formula; space group; system; measured; theory; remark; result
Cd2SnSSe2; P3m1, trigonal; -; -; GGA-PBEsol; doubtful; density of states within about 0.4 eV of the Fermi level 0.093 states/eV per atom
β-FeB; Pnma, orthorhombic; (001) slab, 8.0 Å film; FeB (Pnma): work function = 3.6 eV; GGA-PBE; -; work function 4.69 eV
Y2TaNbO7N; P1, triclinic; close pair; -; r²SCAN; doubtful: it includes the strain energy of another functional's geometry; interaction energy of the pair (negative for attraction) -1.523 eV
ordered Hf0.5Zr0.5; P-6m2, hexagonal; neutral Hf monovacancy, 36-atom cell, Hf-rich; -; MACE-MPA-0 (machine-learned potential); -; formation energy 2.27 eV